DFT results

1. Ag4SnP10 in R3m, #160, (10-11)-oriented surface: r2SCAN meta-GGA specific surface energy 0.6 J/m^2
2. Y3Ge2 in P4/mbm, #127, (001)-oriented surface: r2SCAN meta-GGA specific surface energy 1.3 J/m^2
3. BiOS in I4/mmm, #139, (103)-oriented surface: r²SCAN+D4 specific surface energy 0.7 J/m^2
4. TiP-type HfP, (10-11)-oriented surface: r2SCAN meta-GGA specific surface energy 1.7 J/m^2
5. ternary skutterudite Rh2Ge3S3, (10-11)-oriented surface: r2SCAN meta-GGA (remark: may be polar) specific surface energy 1.0 J/m^2
6. K2SO3 in P-3m1, #164, (0001)-oriented surface: r2SCAN meta-GGA specific surface energy 0.3 J/m^2
7. PdAu3 in I4/mmm, #139, (111)-oriented surface: RPBE specific surface energy 0.8 J/m^2
8. CaAl2O4 in P21, #4, (001)-oriented surface: r2SCAN meta-GGA specific surface energy 1.4 J/m^2
9. FeNi8 in I4/mmm, #139, (211)-oriented surface: r2SCAN meta-GGA specific surface energy 2.5 J/m^2
10. skutterudite CoSb3, (310)-oriented surface, no spin: r2SCAN meta-GGA (remark: may be polar) specific surface energy 1.0 J/m^2
11. CsZnTl4 in Immm, #71, (031)-oriented surface: RPBE (remark: perhaps lowered by a distortion) specific surface energy 0.1 J/m^2
12. ordered Mg0.125Zn0.875O in Cm, #8, (023)-oriented surface: r2SCAN meta-GGA specific surface energy 1.2 J/m^2
13. Sc6Mg2C in Fm-3m, #225, (111)-oriented surface: r2SCAN meta-GGA specific surface energy 1.1 J/m^2
14. spinel Dy2CdS4, (311)-oriented surface: r2SCAN meta-GGA specific surface energy 0.7 J/m^2
15. Rh2GaGe2 in P-3m1, #164, (0001)-oriented surface: r2SCAN meta-GGA specific surface energy 1.0 J/m^2
16. ScWB4 in Immm, #71, (102)-oriented surface: r2SCAN meta-GGA specific surface energy 2.3 J/m^2
17. Ag2HgGeS4 in Pc, #7, (011)-oriented surface: r2SCAN meta-GGA specific surface energy 0.2 J/m^2
18. TaPd12In3 in P4/mmm, #123, (001)-oriented surface: r2SCAN meta-GGA specific surface energy 1.4 J/m^2
19. Zn2AlO2N in Pca21, #29, (010)-oriented surface: r2SCAN meta-GGA specific surface energy 1.2 J/m^2
20. TiTa2C in Cmmm, #65, (021)-oriented surface: r²SCAN+rVV10 specific surface energy 3.0 J/m^2
21. Ta2Mn in I4/mmm, #139, (102)-oriented surface, no spin: r2SCAN meta-GGA specific surface energy 3.1 J/m^2
22. NbIr2 in I41/amd, (114) surface: r2SCAN meta-GGA specific surface energy 2.7 J/m^2
23. SrPd5Sn3 in Cmcm, #63, (130)-oriented surface: RPBE specific surface energy 0.7 J/m^2
24. Bi16O16(SO3)7(SeO3) in P1, #1, (100)-oriented surface: r2SCAN meta-GGA specific surface energy 0.5 J/m^2
25. Sc3NiSi3 in C2/m, #12, (20-1)-oriented surface, no spin: r²SCAN+rVV10 specific surface energy 1.4 J/m^2
26. Ca4(CN2)N2 in Pnma, (001) surface: r2SCAN meta-GGA specific surface energy 0.8 J/m^2
27. MgIn2GeN4 in Pc, (230) surface: r²SCAN+rVV10 (remark: may be polar) specific surface energy 1.9 J/m^2
28. OsPdSb6 in C2/m, #12, (20-1)-oriented surface: r²SCAN+rVV10 specific surface energy 1.2 J/m^2
29. Ca2Sb2O7 in Imma, #74, (110)-oriented surface: r2SCAN meta-GGA (remark: may be polar) specific surface energy 1.6 J/m^2
30. Ag2O3 in Fdd2, #43, (010)-oriented surface: r2SCAN meta-GGA (remark: may be polar) specific surface energy 0.9 J/m^2
31. YZr2Ga in Cmcm, #63, (010)-oriented surface: r²SCAN+rVV10 specific surface energy 1.0 J/m^2
32. Ni2V4O9 in Cc, #9, (11-2)-oriented surface: r2SCAN meta-GGA specific surface energy 1.3 J/m^2